DFT results

formula & symmetry & system & functional & remark & result \\
\hline
SrZnSn2 & P21/m & (010) surface, 11.3 Å film & HISS & - & calculated energy gap 0.00 eV \\
monoclinic cobalt(III) chloride & C2/m, #12 & 2D sheet, 1-layer & r2SCAN+rVV10 & - & calculated minimum direct band gap 1.867 eV \\
tetragonal Mo$_3$Ta & P4/nmm, #129 & substitutional titanium impurity at the tantalum site, 1 of 8 replaced & DFT-PBEsol & - & N(E) within ~0.4 eV of E$_F$ 0.481 states/eV per atom \\
rhombohedral CoNi$_4$Pt$_2$(11$\bar{2}$0) surface & R3m, #160 & 3.9 Å thick & SevenNet-l3i5 (machine-learned potential) & - & specific surface energy 2.09 J/m² \\
Li2BaMg2Si2 & R-3m & (10-10) surface, 3.9 Å film & rMS-RPBEl & - & calculated energy gap 0.00 eV \\
tetragonal GaNi$_2$Si(1 1 0) surface & P4/mmm, #123 & 3.9 Å thick & DFT-HSE06 & - & N(E) within ~0.2 eV of E$_F$ 0.295 states/eV per atom \\
tetragonal Ge$_2$Hf$_3$ & P4/mbm, #127 & substitutional beryllium impurity at the germanium site, 1 of 12 replaced & r2SCAN+SOC & doubtful: it includes the strain energy of another functional's geometry & substitution energy 1.48 eV \\
FeCu2Al4 & R-3m & - & rMS-RPBEl & - & N(E) within ~0.2 eV of E$_F$ 0.330 states/eV per atom \\